Within PBEsol, RbLiHfF6 (P312) (remark: doubtful) is found to have a hole conductivity effective mass (directional harmonic mean) of 5.897 m0.
O$_4$Rb$_4$Ru (C2/m) was studied in HSE06, where its unit-cell parameter a equals 9.761 angstrom, its unit cell dimension b equals 6.499 angstrom, its length of lattice vector c equals 6.448 angstrom, its density equals 4.320 g cm⁻³, its mean NN distance equals 2.290 angstrom and its conventional-cell β equals 107.7 deg.
AlCoMn$_2$ (F$\bar{4}$3m) (+1% [001] uniaxial strain, lateral dimensions fixed) was studied in mBJ, where its largest on-site spin moment equals 3.323 Bohr magnetons.
MgLu2O4 (Imma) was studied in HSE06, where its computed E$_g$^dir equals 5.240 eV, its Voigt–Reuss–Hill shear modulus equals 54.16 GPa, its Young's modulus (Voigt–Reuss–Hill average) equals 144.3 GPa, its Poisson's ratio (Voigt–Reuss–Hill average) equals 0.333, its longitudinal acoustic velocity (polycrystalline average) equals 5.261 km/s and its polycrystalline transverse sound velocity equals 2.636 km/s.
ZnInNO (Pmc21) was studied in HSE06, where its computed E$_g$^dir equals 1.345 eV.
Cd$_7$SeTe$_6$ (R3m) was studied in PET-OMAD-S (machine-learned potential), where its Voigt–Reuss–Hill shear modulus equals 13.62 GPa, its Young's modulus (Voigt–Reuss–Hill average) equals 36.79 GPa, its elastic stiffness coefficient c$_{11}$ equals 62.64 GPa, its elastic stiffness coefficient c$_{12}$ equals 31.30 GPa, its elastic stiffness coefficient c$_{13}$ equals 28.00 GPa and its elastic stiffness coefficient c$_{33}$ equals 67.83 GPa.
Within r²SCAN, Cr$_7$Mn (I4/mmm) (remark: doubtful) is found to have a cell volume per atom of 13 Å³/atom.
Within PET-OMAD-S (machine-learned potential), AlCuRhSc (F$\bar{4}$3m) is found to have a lowest optical-branch frequency at the BZ center (negative for an imaginary mode) of 120.2 cm-1.